compound  symmetry  system  theory  remark  result
W6PtAg  Pm-3  on the lattice of Nb6PtAg  mBEEF  -  density of states within about 0.2 eV of the Fermi level 0.973 states/eV per atom
orthorhombic RuRh3  Cmmm, No. 65  -  PET-MAD-S 1.6 (machine-learned potential)  without LO-TO splitting  highest zone-center phonon 233 cm⁻¹